Calculated properties

trigonal KNiRhCl6 [P312], neutral antisite Ni on the Cl sublattice (NiCl), 27-atom cell by PBEsol → mean outward shift of the defect site's first shell of neighbours 0.078 Å, largest shift of a host atom 0.357 Å
trigonal NaGeP [P3m1], neutral antisite Ge on the P sublattice (GeP), 72-atom cell by r2SCAN → mean outward shift of the defect site's first shell of neighbours 0.125 Å, largest shift of a host atom 0.139 Å
tetragonal CsCd4P3 [P4/mmm], neutral P vacancy (VP) (4-fold site), 32-atom cell by r2SCAN → mean outward shift of the defect site's first shell of neighbours -0.152 Å, largest shift of a host atom 0.152 Å
monoclinic SnSi6 [C2/m], neutral antisite Sn on the Si sublattice (SnSi) (site 5 of 6), 42-atom cell by PBEsol → mean outward shift of the defect site's first shell of neighbours 0.174 Å, largest shift of a host atom 0.176 Å
hexagonal Mg14NbCu [P-6m2], neutral Mg vacancy (VMg) (next to 2 Cu and 10 Mg), 48-atom cell by r2SCAN → mean outward shift of the defect site's first shell of neighbours -0.045 Å, largest shift of a host atom 0.358 Å
Fe3CoPd2Ni6 [Pm], neutral Co-on-Pd antisite (next to 4 Fe, 6 Ni and 2 Pd), 24-atom cell by r2SCAN → mean outward shift of the defect site's first shell of neighbours -0.047 Å, largest shift of a host atom 0.087 Å
Sr2CdAs2 [Cmc21], neutral Sr vacancy (5-fold site), 30-atom cell by r2SCAN → mean outward shift of the defect site's first shell of neighbours 0.094 Å, largest shift of a host atom 0.309 Å
tetragonal ScFe4Al8 [I4/mmm], neutral Al vacancy (VAl) (14-fold site), 26-atom cell by r2SCAN → mean outward shift of the defect site's first shell of neighbours -0.013 Å, largest shift of a host atom 0.169 Å
orthorhombic InGa5P2As4 [Pmm2], neutral Ga vacancy (VGa) (site 4 of 5), 24-atom cell by PBEsol → mean outward shift of the defect site's first shell of neighbours -0.242 Å, largest shift of a host atom 0.386 Å
trigonal NbMoSeTe3 [P3m1], neutral antisite Mo on the Se sublattice (MoSe), 24-atom cell by r2SCAN+rVV10 → mean outward shift of the defect site's first shell of neighbours 0.133 Å, largest shift of a host atom 0.192 Å
rhombohedral Ca2Rh3Al [R-3m], neutral antisite Al on the Ca sublattice (AlCa), 24-atom cell by r2SCAN → mean outward shift of the defect site's first shell of neighbours -0.085 Å, largest shift of a host atom 0.143 Å
monoclinic PbCd3S3Se [Cm], neutral Se vacancy (VSe) (site 2 of 2), 32-atom cell by PBEsol → mean outward shift of the defect site's first shell of neighbours -0.174 Å, largest shift of a host atom 1.007 Å